According to r2SCAN meta-GGA, a dilute Be solute in AlB2-type MgB2 (P6/mmm) has a ΔH$_{sol}$(Be on B site) of 1.49 eV, a heat of solution of beryllium on the boron sublattice at the solubility limit of 1.49 eV, a relaxation volume of Be on the B site of 5.5 Å^3 and a Be_B–vacancy binding energy of 0.38 eV.